DFT results

SrSeO4 (strontium selenate) (space group I41/a), (001)-plane biaxial strain: -2.25%, cell clamped out of plane
functional: LDA
theoretical smallest direct gap: 3.853 eV

HgRb2Se (space group Fm-3m)
functional: HSE06
volume: 36.4 Å³/atom

BaCdOSe (space group P63mc), -0.75% biaxial strain in the (0001) plane
functional: r2SCAN
lattice constant a: 4.276 Å
lattice constant c: 12.78 Å
density: 5.657 g/cm³
mean distance to the nearest neighbour: 2.375 Å
shortest distance from Cd to its first shell of neighbours: 2.126 Å
longest distance from Cd to its first shell of neighbours: 2.126 Å

PtZnTiMg (space group F-43m)
functional: MACE-MPA-0 (machine-learned potential)
shear modulus (Hill average): 46.83 GPa
Young's modulus (Hill average): 124.4 GPa
Poisson's ratio (Hill average): 0.328
longitudinal speed of sound in a polycrystal: 4.579 km/s
transverse speed of sound in a polycrystal: 2.317 km/s
elastic Debye temperature: 308.0 K

CoLa2Ba (space group R3m)
functional: BLYP
density of states within about 0.2 eV of the Fermi level: 0.943 states/eV per atom
mean Fermi velocity: 2.870 10⁵ m/s

CoSc4 (space group I4/m), ε_biax = +0.5% in the (100) plane
functional: MS0
density of states within about 0.2 eV of the Fermi level: 1.101 states/eV per atom

Hg4Pb2Se3S3 (space group P1)
functional: r2SCAN+rVV10
remark: doubtful: it includes the strain energy of another functional's geometry
energy of formation: -0.29 eV/atom

Be2SSe (space group P-4m2), ε_biax = -1% in the (100) plane
functional: SCAN
energy relative to the unstrained cell: 2.196 meV/atom
mean in-plane stress, positive in tension: -2.097 GPa

NaAsTe2 (space group R-3m)
functional: HSE06
theoretical smallest direct gap: 1.576 eV

ZnRuMg (space group Imma)
functional: r2SCAN
density: 6.732 g/cm³
mean distance to the nearest neighbour: 2.664 Å
lattice constant a: 5.039 Å
lattice constant b: 5.051 Å
lattice constant c: 7.395 Å
mean distance from the Ru site to its 12 nearest neighbours: 2.771 Å

Cu2Co3Fe (space group P2/m)
functional: optB86b-vdW
density of states within about 0.2 eV of the Fermi level: 1.051 states/eV per atom
spin polarisation near the Fermi level: -65.51 %
largest spin moment on one atom: 2.379 μB

Bi2MgBa2 (space group Cmc21)
functional: HSE06
theoretical band gap: 0.91 eV